Simulation summary

Within HSE06 at r²SCAN's lattice, a Si substitutional on Y paired with a F substitutional on O (Si_{Y}–F_{O}) in cubic O3Y2 (Ia-3, cubic) (q = -1, point group C1) is found to have a ⟨d(Si–O)⟩ over 2 O neighbors of the defect Si of 1.708 Å and a ⟨d(F–Y)⟩ over 2 Y neighbors of the defect F of 2.204 Å.
Within r2SCAN meta-GGA, the Ga vacancy paired with a Si substitutional on Ga (V_{Ga}–Si_{Ga}) in beta-Ga2O3 (Q = -2, Ga site with 4 nearest neighbours, Ci (near-C2h) symmetry) is found to have a ⟨d(Si–O)⟩ over 2 O neighbors of the defect Si of 1.750 Å and a net spin magnetic moment of 0 Bohr magnetons.